{"formula": "CuAlTe2", "sg": "I-42d", "case": "Mg on Al's site, in the growth that favours it most", "xc": "r²SCAN+rVV10 with HSE06 band edges", "midgap formation energy [eV]": -0.25}
{"formula": "PtS2", "sg": "R-3m", "xc": "r²SCAN+rVV10", "depth of the monolayer valence band maximum below the vacuum level [eV]": 6.68, "χ (monolayer) [eV]": 4.62, "overall nucleus-to-nucleus thickness of the 2D sheet [Å]": 2.49, "monolayer strain on release from the crystal [%]": -0.5, "d_interlayer (bulk) [Å]": 5.33, "shortest interlayer contact distance d_min [Å]": 3.38}
{"formula": "Be4Te3Se", "sg": "P-4m2", "case": "Se vacancy", "xc": "r²SCAN with HSE06 band edges", "free-to-bound emission linewidth at 300 K (hole capture in charge state +1) [eV]": 0.40}
{"formula": "Ba2(BO3)Br", "sg": "P-3m1", "case": "Si_{B} defect", "xc": "HSE06", "E(+/0) - E_VBM [eV]": 3.06, "E_CBM - E(+/0) [eV]": 1.82, "E(0/−) - E_VBM [eV]": 3.67, "E_CBM - E(0/−) [eV]": 1.21}
{"formula": "AgScSe2", "sg": "P-3m1", "case": "F on Se's site", "xc": "r²SCAN with HSE06 band edges", "E(+/−) - E_VBM [eV]": 1.15, "E_CBM - E(+/−) [eV]": 0.37}
{"formula": "ordered GaSb0.75As0.25", "sg": "I-42m", "case": "As_{i} defect, in the growth regime where the defect forms most readily", "xc": "r²SCAN+rVV10 with HSE06 band edges", "midgap formation energy [eV]": 2.97}
{"formula": "Sr2(CN2)Cl2", "sg": "C2/m", "case": "O_{N} defect", "xc": "r²SCAN with HSE06 band edges", "remark": "further charges may be stable", "E(+/0) - E_VBM [eV]": 3.69, "E_CBM - E(+/0) [eV]": 1.77, "E(0/−) - E_VBM [eV]": 3.69, "E_CBM - E(0/−) [eV]": 1.77}
{"formula": "gamma-gallium(II) selenide", "sg": "R3m", "case": "P_{Se} defect, 3a site (0, 0, 0.48), most favorable growth conditions for the defect", "xc": "r²SCAN+rVV10 with HSE06 band edges", "defect formation energy of the 0 charge state for E_F at the valence band edge [eV]": 1.46, "defect formation energy of the -1 charge state for E_F at the valence band edge [eV]": 1.52}